- wurtzite AlN (space group P63mc), Sc on Al's site next to interstitial N, charge +1, spin 1, about Cs symmetry, nucleus: N with 1 N at 1.26 Å, 1 Al at 1.83 Å and 1 Sc at 2.14 Å, part of the defect and with the most spin: DFT-HSE06 PAW-sphere p spin population of the atom 0.614 electrons